{"compound": "HoPd₃S₄", "space_group": "Pm-3n, No. 223", "method": "r²SCAN", "remark": "4f moments left out", "magnetic moment [μB per atom]": 0.00}
{"compound": "In₆ReO₁₂", "space_group": "R-3, No. 148", "method": "r²SCAN", "magnetic moment [μB per atom]": 0.00}
{"compound": "Pt₃P₂S₈", "space_group": "P-3m1, No. 164", "method": "r2SCAN+rVV10", "magnetic moment [μB per atom]": 0.00}
{"compound": "Ce₂Ru₃Ir₃B₄", "space_group": "P6/mmm, No. 191", "method": "r²SCAN", "magnetic moment [μB per atom]": 0.11}
{"compound": "Ag₈CdZn₁₅Ga₈S₃₂", "space_group": "I-4, No. 82", "method": "r2SCANh", "magnetic moment [μB per atom]": 0.00}
{"compound": "Ti₃W₁₃", "space_group": "Pm-3m, No. 221", "method": "r²SCAN", "magnetic moment [μB per atom]": 0.00}
{"compound": "BaRh₄Sb₁₂", "space_group": "Im-3, No. 204", "method": "r2SCAN+rVV10", "magnetic moment [μB per atom]": 0.00}
{"compound": "Zr₁₅OsO₃₂", "space_group": "P1, No. 1", "method": "r²SCAN", "remark": "the magnetic order is undecided", "magnetic moment [μB per atom]": 0.04}
{"compound": "β-Ti₂Se", "method": "r²SCAN", "magnetic moment [μB per atom]": 0.00}
{"compound": "BaHf₄N₆", "space_group": "P2₁/m, No. 11", "method": "r²SCAN", "magnetic moment [μB per atom]": 0.00}
{"compound": "C₆H₄O₄N₂", "space_group": "P-1, No. 2", "method": "r2SCAN+rVV10", "magnetic moment [μB per atom]": 0.00}
{"compound": "Sr₆Ge₂O", "space_group": "P2₁/c, No. 14", "method": "r2SCAN+rVV10", "magnetic moment [μB per atom]": 0.00}